Computed values

When Zn3B2O6 [Pnnm, No. 58] is calculated with r²SCAN, the calculated density is 4.99 g/cm3, the energy above the convex hull of competing phases is 56 meV atom⁻¹ and the cohesion energy is 5.09 eV per atom.